Computed values

Q: What does r2SCAN give for an O atom (bonded to 1 In and 2 Ga; 3.88 Å from the defect) at an O vacancy (charge 0; the missing O was bonded to 3 In and 1 Zn; nearest metals In at 1.7 Å, Zn at 2.0 Å, In at 2.5 Å, In at 2.9 Å and In at 2.9 Å) in a-InGaZnO<sub>4</sub> at a low density of 5.53 g/cm³ (remark: not checked against measurements; a learned potential made the glass; with the core hole its sign may differ)?
A: The O 1s XPS binding energy shift (initial-state approximation) referenced to the mean of all O sites in the defect-free film is 0.66 eV and the initial-state oxygen 1s core-electron binding energy minus that of the same atom without the defect is -0.09 eV.

Task: estimate the r2SCAN result for an O atom (bonded to 3 In and 1 Zn; 2.55 Å from the defect) at interstitial H (charge -1; as a hydroxyl; nearest metals Zn at 2.4 Å, Zn at 2.4 Å, Zn at 2.5 Å, In at 2.8 Å and In at 2.9 Å) in amorphous phase of In-Ga-Zn-O with 3:1:2 cation stoichiometry (remark: not checked against measurements; a learned potential made the glass; metals trap two of the electrons, and in HSE06 such forms are almost never as stable as charge +1; without the cell's charged background, about 0.2 eV higher per unit of positive charge; with the core hole its sign may differ).
Answer: O 1s XPS binding energy shift (initial-state approximation) referenced to the mean of all O sites in the defect-free film -0.57 eV and initial-state oxygen 1s core-electron binding energy minus that of the same atom without the defect -0.49 eV

Q: What does r2SCAN give for an O atom (bonded to 4 In; 3.21 Å from the defect) at an O vacancy (charge 0; the missing O was bonded to 4 In; nearest metals In at 1.9 Å, In at 2.1 Å, In at 2.2 Å, In at 2.6 Å and In at 3.6 Å) in amorphous In-Ga oxide (In:Ga = 2:1) (remark: not checked against measurements; a learned potential made the glass; it may ionize in a larger cell; with the core hole its sign may differ)?
A: The O 1s XPS binding energy shift (initial-state approximation) referenced to the mean of all O sites in the defect-free film is -0.16 eV and the initial-state oxygen 1s core-electron binding energy minus that of the same atom without the defect is 0.06 eV.

Task: estimate the r2SCAN result for an O atom (bonded to 2 In and 1 Zn; to 3 In and 1 Zn without the defect; 2.52 Å from the defect) at an O vacancy holding two H (charge +2; as one H on metal and a hydroxyl; the missing O was bonded to 1 In, 1 Ga and 2 Zn; nearest metals Ga at 1.8 Å, Zn at 2.1 Å, In at 2.5 Å, Zn at 2.9 Å and Zn at 3.5 Å) in amorphous In-Ga-Zn oxide (In:Ga:Zn = 4:2:3) (remark: not checked against measurements; a learned potential made the glass; without the cell's charged background, about 0.2 eV higher per unit of positive charge; with the core hole its sign may differ).
Answer: O 1s XPS binding energy shift (initial-state approximation) referenced to the mean of all O sites in the defect-free film 0.60 eV and initial-state oxygen 1s core-electron binding energy minus that of the same atom without the defect 0.09 eV

Q: What does r2SCAN give for an O atom (bonded to 1 In and 3 Zn; 3.73 Å from the defect) at interstitial H (charge -1; as H on metal; nearest metals In at 1.9 Å, In at 2.0 Å, Zn at 3.1 Å, Zn at 3.2 Å and In at 3.3 Å) in amorphous phase of In-Ga-Zn-O with 2:1:2 cation stoichiometry (remark: not checked against measurements; a learned potential made the glass; the structure isn't a minimum in HSE06; usually not the lowest form at this charge; without the cell's charged background, about 0.2 eV higher per unit of positive charge; with the core hole its sign may differ)?
A: The O 1s XPS binding energy shift (initial-state approximation) referenced to the mean of all O sites in the defect-free film is 0.01 eV and the initial-state oxygen 1s core-electron binding energy minus that of the same atom without the defect is 0.11 eV.

Q: What does r2SCAN give for an O atom (bonded to 3 In; 2.88 Å from the defect) at an O vacancy (charge +2; the missing O was bonded to 3 In and 1 Zn; nearest metals In at 2.4 Å, Zn at 2.5 Å, In at 2.6 Å, In at 2.6 Å and In at 3.4 Å) in amorphous phase of In-Ga-Zn-O with 2:1:1 cation stoichiometry (remark: not checked against measurements; a learned potential made the glass; without the cell's charged background, about 0.2 eV higher per unit of positive charge; with the core hole its sign may differ)?
A: The O 1s XPS binding energy shift (initial-state approximation) referenced to the mean of all O sites in the defect-free film is -0.38 eV and the initial-state oxygen 1s core-electron binding energy minus that of the same atom without the defect is 0.20 eV.

Q: What does r2SCAN give for an O atom (bonded to 1 In and 3 Zn; 3.27 Å from the defect) at an O vacancy holding two H (charge +2; as one H on metal and a hydroxyl; the missing O was bonded to 1 In and 3 Zn; nearest metals Zn at 1.9 Å, Zn at 1.9 Å, In at 2.4 Å, Zn at 2.5 Å and Zn at 3.0 Å) in amorphous In-Zn-O with In:Zn = 1:3 (remark: not checked against measurements; a learned potential made the glass; without the cell's charged background, about 0.2 eV higher per unit of positive charge; with the core hole its sign may differ)?
A: The O 1s XPS binding energy shift (initial-state approximation) referenced to the mean of all O sites in the defect-free film is 0.08 eV and the initial-state oxygen 1s core-electron binding energy minus that of the same atom without the defect is 0.07 eV.

Task: estimate the r2SCAN result for an O atom (bonded to 1 In and 2 Ga; 3.93 Å from the defect) at interstitial H (charge -1; as a hydroxyl; nearest metals Zn at 2.5 Å, Zn at 2.5 Å, Zn at 2.5 Å, Ga at 3.2 Å and Ga at 3.2 Å) in amorphous phase of In-Ga-Zn-O with 1:2:1 cation stoichiometry (remark: not checked against measurements; a learned potential made the glass; metals trap two of the electrons, and in HSE06 such forms are almost never as stable as charge +1; includes a lasting rearrangement of the glass; without the cell's charged background, about 0.2 eV higher per unit of positive charge; with the core hole its sign may differ).
Answer: O 1s XPS binding energy shift (initial-state approximation) referenced to the mean of all O sites in the defect-free film 0.23 eV and initial-state oxygen 1s core-electron binding energy minus that of the same atom without the defect 0.15 eV